{"formula": "PuMnGe", "sg": "#194", "xc": "r²SCAN", "Pu-projected spin moment magnitude from a calculation with spin-orbit coupling [μ_B]": 4.74, "Mn-projected spin moment magnitude from a calculation with spin-orbit coupling [μ_B]": 3.78, "spin contribution to the total magnetic moment with SOC [μB per formula unit]": 1.24}
{"formula": "Ti₃Ta₂Co₂", "sg": "#12", "xc": "r²SCAN", "Co-projected spin moment magnitude from a calculation with spin-orbit coupling [μ_B]": 0.55, "spin contribution to the total magnetic moment with SOC [μB per formula unit]": 0.54}
{"formula": "FeRh₂Ir", "sg": "#8", "xc": "r²SCAN", "Fe-projected spin moment magnitude from a calculation with spin-orbit coupling [μ_B]": 3.26}
{"formula": "YNiPuO₆", "sg": "#163", "xc": "r²SCAN+U", "Ni-projected spin moment magnitude from a calculation with spin-orbit coupling [μ_B]": 1.67, "Pu-projected spin moment magnitude from a calculation with spin-orbit coupling [μ_B]": 1.15}
{"formula": "TlFePaO₅", "sg": "#2", "xc": "r²SCAN+U", "Fe-projected spin moment magnitude from a calculation with spin-orbit coupling [μ_B]": 3.72}
{"formula": "TlAgNpS₃", "sg": "#63", "xc": "r²SCAN", "Np-projected spin moment magnitude from a calculation with spin-orbit coupling [μ_B]": 2.81}
{"formula": "TaVTe₃", "sg": "#12", "xc": "r²SCAN+rVV10", "Ta-projected spin moment magnitude from a calculation with spin-orbit coupling [μ_B]": 0.19, "V-projected spin moment magnitude from a calculation with spin-orbit coupling [μ_B]": 1.05}
{"formula": "ordered K₁.₅Na₀.₅PaSe₃", "sg": "#12", "xc": "r²SCAN+rVV10", "Pa-projected spin moment magnitude from a calculation with spin-orbit coupling [μ_B]": 0.86}